protolytic ligand substitution of ZrF₄(g) with CH₃CH(CH₃)OH(g) that produces Zr(CH₃CH(CH₃)O)F₃(g) and releases HF(g)
functional: PBE0-D3(BJ)//ωB97X-D3(BJ)
remark: the same calculation in ωB97M-V missed its lab check on activation energies; the saddle lies below the separated products
activation enthalpy at 298 K (from separated reactants, singlet path): -11.3 kJ/mol

vapor-phase ligand metathesis of SiHF₃ with AlH₃ giving SiH₂F₂ and AlH₂F
functional: ωB97M-V//ωB97X-D3(BJ)
remark: not checked against measurements
activation enthalpy at 298 K (from separated reactants, singlet path): -2.3 kJ/mol

gas-phase formation of SiCl(CH₃)(OH)₂ and CH₄ from SiCl(CH₃)₂(OH) and H₂O by protonolysis
functional: r2SCAN-D4//ωB97X-D3(BJ)
remark: the same calculation in ωB97M-V missed its lab check on activation energies
activation enthalpy at 298 K (from separated reactants, singlet path): 143.1 kJ/mol

gas-phase addition reaction of WO₂Cl₂ with HBr giving WO(OH)BrCl₂
functional: PBE0-D3(BJ)//ωB97X-D3(BJ)
remark: not checked against measurements; part of the path wasn't followed, so the barrier may be higher
activation enthalpy at 298 K (from separated reactants, singlet path): 23.1 kJ/mol

gas-phase silyl group transfer between Ti(CH₃)Cl₃ and SiH₂Cl₂ producing Ti(SiHCl₂)(CH₃)Cl₂ and HCl
functional: CCSD(T)//ωB97X-D3(BJ)
remark: not checked against measurements; its basis overbinds saddles with such heavy atoms, so the barrier is probably too low
activation enthalpy at 298 K (from separated reactants, singlet path): 189.0 kJ/mol

gas-phase protolysis Sc(Me-amd)Cp2 + CH3OH → Sc(Me-amd)(CH3O)Cp + CpH, Me-amd: N,N'-dimethylacetamidinate
functional: PW6B95-D3(BJ)//ωB97X-D3(BJ)
remark: the same calculation in ωB97M-V missed its lab check on activation energies
activation enthalpy at 298 K (from separated reactants, singlet path): 50.0 kJ/mol

the gas-phase silylation Rh(CH2CHCH2)3 + Si2Cl6 → Rh(CH2CHCH2)2(SiCl3) + SiCl3CH2CHCH2
functional: PBE0-D3(BJ)//ωB97X-D3(BJ)
remark: not checked against measurements; part of the path wasn't followed, so the barrier may be higher
activation enthalpy at 298 K (from separated reactants, singlet path): 117.6 kJ/mol

gas-phase silyl group transfer between CuI and SiHCl₃ producing Cu(SiCl₃) and HI
functional: CCSD(T)//ωB97X-D3(BJ)
remark: not checked against measurements; the saddle lies below the separated products; its basis overbinds saddles with such heavy atoms, so the barrier is probably too low
activation enthalpy at 298 K (from separated reactants, singlet path): 61.5 kJ/mol

vapor-phase ligand metathesis of HfI₄ with SiH(CH₃)₃ giving HfHI₃ and SiI(CH₃)₃
functional: PW6B95-D3(BJ)//ωB97X-D3(BJ)
remark: not checked against measurements; the saddle lies below the separated products
activation enthalpy at 298 K (from separated reactants, singlet path): 81.6 kJ/mol

homogeneous gas reaction SiH₂I₂ + CF₃ → SiHI₂ + CHF₃ (abstraction route)
functional: r2SCAN-D4//ωB97X-D3(BJ)
remark: the same calculation in ωB97M-V missed its lab check on activation energies
activation enthalpy at 298 K (from separated reactants, doublet path): -1.8 kJ/mol

gas-phase reaction HfCp2Cl2 + Si(NH2)4 → Hf(NH2)CpCl2 + Si(NH2)3(cyclo[CHCHCHCHCH]), second reactant: a molecular model of an amino group; surface modeled: silicon nitride
functional: ωB97M-V//ωB97X-D3(BJ)
remark: not checked against measurements; the saddle lies below the separated products; another of the model's groups binds in the highest saddle, which may lie too low
activation enthalpy at 298 K (from separated reactants, singlet path): 110.6 kJ/mol

the gas-phase protolysis Ti(CH3)Cl3 + CH3CH(CH3)OH → Ti(CH3CH(CH3)O)(CH3)Cl2 + HCl
functional: r2SCAN-D4//ωB97X-D3(BJ)
remark: the same calculation in ωB97M-V missed its lab check on activation energies
activation enthalpy at 298 K (from separated reactants, singlet path): -1.9 kJ/mol